According to PBEsol, InNaSe2 (P-3m1, no. 164) (-3% equibiaxial strain in (0001), other strain components zero) has a strain energy per atom of 17.09 meV per atom and an average in-plane stress (σxx + σyy)/2 (tensile > 0) of -4.089 GPa.

At the r2SCAN level, ordered Al0.5In0.5N (P-4m2, no. 115) (+3% [100] uniaxial strain) shows a strain energy per atom of 7.929 meV per atom and a σ_uniaxial (tensile > 0) of 6.500 GPa.

According to SevenNet-0+D3(BJ) (machine-learned potential), BeS (P-3m1, no. 164) (-2% (0001) biaxial strain) has a strain energy per atom of 8.262 meV per atom and an average in-plane stress (σxx + σyy)/2 (tensile > 0) of -4.246 GPa.

At the PET-MAD-S 1.6 (machine-learned potential) level, Au2RhSc (P4/mmm, no. 123) (+3% strain along [110], no Poisson relaxation) shows a strain energy per atom of 7.378 meV per atom and a σ_uniaxial (tensile > 0) of 4.674 GPa.

At the MACE-MPA-0 (machine-learned potential) level, GeSe3Sn2 (P3m1, no. 156) (+1.6% equibiaxial strain in (11-20), other strain components zero) (remark: doubtful) shows a strain energy per atom of 3.054 meV per atom and an average in-plane stress (σxx + σyy)/2 (tensile > 0) of 0.945 GPa.

At the HSE06+D3(BJ) level, black P (-2.25% [100] uniaxial strain) shows a strain energy per atom of 5.239 meV per atom and a σ_uniaxial (tensile > 0) of -4.322 GPa.

At the Stillinger-Weber (force field) level, Cd2HgZn3S6 (P3m1) (+2% biaxial strain in the (10-10) plane, other dimensions held) shows a strain energy per atom of 9.437 meV per atom and an average in-plane stress (σxx + σyy)/2 (tensile > 0) of 3.173 GPa.

According to PBEsol, AgCu2PS4 (Pmn21, no. 31) (-1.6% (001) biaxial strain) has a strain energy per atom of 4.173 meV per atom and an average in-plane stress (σxx + σyy)/2 (tensile > 0) of -2.334 GPa.

At the r2SCAN+rVV10 level, ordered WSe0.5STe0.5 (Cm, no. 8) (-0.5% [001] uniaxial strain) shows a strain energy per atom of 0.314 meV per atom and a σ_uniaxial (tensile > 0) of -0.975 GPa.

At the WC level, scheelite-type ScVO4 (I41/a) (-1.5% biaxial strain in the (001) plane) shows a strain energy per atom of 5.335 meV per atom and an average in-plane stress (σxx + σyy)/2 (tensile > 0) of -5.585 GPa.

According to r2SCAN, GaAl2N3 (Immm) (+1.5% biaxial strain in the (010) plane) has a strain energy per atom of 4.984 meV per atom and an average in-plane stress (σxx + σyy)/2 (tensile > 0) of 6.124 GPa.

According to PBEsol, Ga2S2Te (Cc) (+3% uniaxial strain along [100]) has a strain energy per atom of 3.276 meV per atom and a σ_uniaxial (tensile > 0) of 1.313 GPa.